First-principles data

Formula & Space group & Method & Volume per atom [Å³ per atom] \\
\hline
InCu2Mg2 & #127 & r²SCAN & 17.2 \\